First-principles data

Calculations on lithium cobalt manganese chloride (Li2CoMnCl6) in R3, no. 146 with HSE06 yield a largest sphere-integrated Mn moment magnitude of 4.48 μ_B and a largest sphere-integrated Co moment magnitude of 2.68 μ_B.

With r2SCAN, we obtain for palladium platinum germanide (Pd2PtGe) in Fmmm, no. 69 a real part of the dielectric constant at a wavelength of 633 nm of -1.3 and a dielectric loss factor ε″ at 633 nm wavelength of 32.

Calculations on Cu2MoO4(SeO3) in P21/c with r2SCAN+rVV10 yield a m*_e (∥ layers) of 7.1 m₀, an electron DOS mass m_de of 11 m₀, an electron effective density of states (Nc) at 300 K of 9.8e+20 cm^-3, a separation between the lowest conduction band and the next one of the same spin of 0.02 eV, an effective mass of a hole (m*_h) of 9.2 m₀ and an in-plane effective mass of holes of 10 m₀.

Calculations on Y2AuAl6Ge4 in R-3m with r2SCAN yield a reflectance at 450 nm of 47 %, a reflectance at 550 nm of 48 %, a reflectance at 633 nm of 49 % and a reflectance at 650 nm of 47 %.

With r2SCAN, we obtain for Sc3O2Se2 in C2/m, no. 12 a mean Bader effective charge Q_B of Sc of 1.85 e, a mean Bader effective charge Q_B of O of -1.41 e and a mean Bader effective charge Q_B of Se of -1.36 e.

With r2SCAN, we obtain for MnFe3 intermetallic in I4/mmm, no. 139 a volume scaling exponent of the magnetic moment of 0.65 and a bulk modulus of 144 GPa.

Calculations on LiPaCS in R-3m, no. 166 with r2SCAN + spin-orbit coupling yield a r2SCAN band gap with spin-orbit coupling of 0.58 eV.

Calculations on Mg2ZrPt5 intermetallic in I4/mmm, no. 139 with r2SCAN yield an average interband contribution to Im(ε) in the 800–2500 nm range of 24.